{"compound": "Hg₄SSe₃", "space_group": "Pm", "method": "HISS", "average electron effective mass [m_0]": 0.03}
{"compound": "IrZrLiSi", "space_group": "F4̄3m", "method": "PBEsol", "average electron effective mass [m_0]": 0.44}
{"compound": "Ca₅As₅P₃", "space_group": "Cm", "method": "LDA", "average electron effective mass [m_0]": 0.41}
{"compound": "CaSr₂BaSe₃S", "space_group": "Pm", "method": "SG4", "remark": "doubtful", "average electron effective mass [m_0]": 0.40}
{"compound": "AgCuB₂S₂Se₂", "space_group": "C2", "method": "SG4", "remark": "doubtful", "average electron effective mass [m_0]": 0.54}
{"compound": "GaKSiS₄", "space_group": "I4̄", "method": "PBEsol+SOC", "remark": "doubtful", "average electron effective mass [m_0]": 1.45}
{"compound": "BiYNa₂Te₃Se", "space_group": "Pm", "method": "PBEsol", "remark": "doubtful", "average electron effective mass [m_0]": 0.19}
{"compound": "HgMgTeSe", "space_group": "Cm", "method": "PBEsol", "average electron effective mass [m_0]": 0.07}